First-principles data

Within r2SCAN+D3(BJ), Al₅PAs₄ in R3m (remark: doubtful: it includes the strain energy of another functional's geometry) is found to have a heat of formation of -0.6 eV per atom.